Simulation summary

Task: estimate the PBEsol ΔSCF on r2SCAN+rVV10 geometries result for a Sb atom (in BrHOSb; bonded to O and Br, and to O of the surface) of the adsorbed product of the step O-SbBr2* + H2O → O-SbBr(OH)* + HBr (earlier: SbBr3 binds at O-H and loses Br as HBr) on α-cristobalite SiO2(101) with 4.9 single silanols per nm² (coverage 0.61 per nm²) (remark: not checked against measurements; the product may have lower forms; less sure, as electrons probably drifted into a level that the hole pulls down).
Answer: core-level Sb 3d5/2 binding-energy shift (relative to Sb bonded to 3 Br in gaseous SbBr3) -0.20 eV